At the LDA level, the (100) surface plane of SnCd2Pb2Se5 (R-3m, #166) (10.7 Å slab) (remark: doubtful: the gap is so narrow that the bands may be crossed or inverted) shows a calculated smallest direct gap of 0.276 eV.

At the r²SCAN+SOC level, GaAlRu4La4 (C2, #5) shows a density of states within about 0.4 eV of the Fermi level of 0.557 states/eV per atom.

According to HISS, Se-site I (site 1 of 4) in MoTaS2Se2 (P3m1, #156) (on 1 of 12 sublattice sites) has a density of states within about 0.4 eV of the Fermi level of 0.329 states/eV per atom.

According to LDA, Zn3Cu2Pd (P4/mmm, #123) has a volume of 12.2 Å³/atom.

At the r²SCAN+D3(BJ) level, a sheet of WSSe (Pm) (4 layers) shows a hole mass (harmonic mean over directions) of 0.826 m_e.

At the HSE12s level, O-site N in a sheet of Sn2CdO2Br2 (16.7% N substitution) (remark: doubtful) shows an electron affinity of 5.34 eV.

At the GGA-PBEsol level, a neutral N vacancy (site 5 of 7) in Al3Ga3ScN7 (Cm, #8) (42-site supercell) shows a net spin moment of the cell of 1 μB and a largest spin moment on one atom of 0.101 μB.

At the HISS+SOC level, the (0001) surface plane of Mo3RbSe3 (P6_3/m, #176) (8.9 Å slab) shows an ionization energy of 4.78 eV.

According to r²SCAN, ZnCo2V2 (P4/mbm, #127) has a lowest optical phonon at the zone centre (negative if imaginary) of 111.9 cm⁻¹.

At the r²SCAN level, the (001) surface plane of AlIn2Sb3 (Pmmn, #59) (10.5 Å slab) (remark: doubtful: it includes the strain energy of another functional's geometry) shows a surface energy of 0.33 J/m2.

According to r²SCAN, Mg9LaSc2 (C2/m) has a lattice constant a of 10.31 Å, a lattice constant b of 5.952 Å and a lattice constant c of 10.27 Å.

According to HSE, a neutral Ta vacancy in CrTa2S6 (C2/m, #12) (36-site supercell) (remark: doubtful: the average over energy may be far from the value at the Fermi level itself, and can even change the other way) has a density of states within about 0.4 eV of the Fermi level of 0.019 states/eV per atom.

At the HSE level, Sn4Ge4TeSSe6 (Pm, #6) shows a calculated band gap of 0.41 eV.

According to r²SCAN, CdBa2AsP (Ima2, #46) has a volume of 31.9 Å³/atom.

According to HISS+SOC, Ga2In3P2Sb3 (R3m, #160) (remark: doubtful: the k-points may have missed a band edge, or a crossing of bands) has a calculated smallest direct gap of 0.162 eV.

According to HSE, Ge-site Se in LiNbO3-type ZnGeO3 (R3c, #161) (on 1 of 8 sublattice sites) (remark: doubtful: it includes the strain energy of another functional's geometry) has a substitution energy of 4.87 eV.

According to r²SCAN+SOC, Sc-site Lu in RuScK2O6 (Fm-3m, #225) (on 1 of 4 sublattice sites) has a density of states within about 0.4 eV of the Fermi level of 0.398 states/eV per atom.

According to GGA-PBEsol, W-site Ti (site 3 of 4) in W3Ta2 (P4/mmm, #123) (on 1 of 24 sublattice sites) has a substitution energy of 0.12 eV.

At the HSEsol level, the (10-10) surface plane of Au2NiMg4 (R-3m, #166) (5.2 Å slab) (remark: doubtful: it includes the strain energy of another functional's geometry) shows a surface energy of 1.19 J/m2.

According to r²SCAN, the (110) surface of MgSc3Fe2 (P4/mmm) (6.6 Å film) has a surface energy of 1.23 J/m2.

According to GGA-PBEsol, a neutral Ge vacancy (site 6 of 6) in SnSi6CGe6 (P1, #1) (28-atom supercell, referenced to the pure elements) (remark: doubtful: it relaxed to a cell whose proportions differ from the given one's by over 8%) has a defect formation energy of 1.32 eV.

At the HSE level, Zr-site Ti in reidite (ZrSiO4) (on 1 of 4 sublattice sites) (remark: doubtful: it includes the strain energy of another functional's geometry) shows a substitution energy of 2.51 eV.

At the SevenNet-0+D3(BJ) (machine-learned potential) level, a 2D sheet of Bi2ZnF12 (P-1, #2) (2 layers thick) shows a cleavage energy of 0.02 J/m2.

At the GGA-PBEsol level, Bi2Ag2Ba (P-1, #2) shows a density of states within about 0.4 eV of the Fermi level of 0.330 states/eV per atom.